Crystal & Space group & Case & Theory & Volume [Å³/atom] \\
\hline
TaIr₃Ga₂ intermetallic & P4/mmm, No. 123 & at 5 gigapascals & r2SCAN+SOC & 14 \\
Sc₃Ir₂Cd₃ intermetallic & P6̄2m, No. 189 & - & DFT-HSE06 & 20 \\